Computed values

compound, symmetry, system, method, electron effective mass [m_e]
GaAl2N3, "P3m1, trigonal", -, SCAN, 0.30
Sn3GeSi2N8, "Pm, monoclinic", +3% biaxial strain parallel to (001), GGA-PBEsol, 0.23
AgAlSSe, "Cc, monoclinic", -0.75% biaxial strain parallel to (010), PBEsol+D3(BJ), 0.17
KLi3H8N4, "I-4, tetragonal", -, DFT-LDA, 0.54
orthorhombic ZnSiN2, "Pna21, orthorhombic", uniaxial strain ∥ [001]: -1%, PBE+D3, 0.34
LaTeF, "P4/nmm, tetragonal", -, revPBE, 0.43
AgLiTa2O6, R3, on the lattice of NaLiTa2O6, GGA-PBEsol, 0.85
Pb2Nb2O7, "Fd-3m, cubic", "-2.4% (001) biaxial strain, out-of-plane dimension fixed", DFT-LDA, 0.88
BiAl3O6, "R3, rhombohedral", -, LAK, 0.66
InAlGa2S6, "Cm, monoclinic", -, GGA-PBEsol, 0.17
Ba2SrHf3O9, "P-3m1, trigonal", -, r2SCAN+rVV10, 0.48
ordered Mg0.375Zn0.625Te, "Pm, monoclinic", -, GGA-PBE, 0.13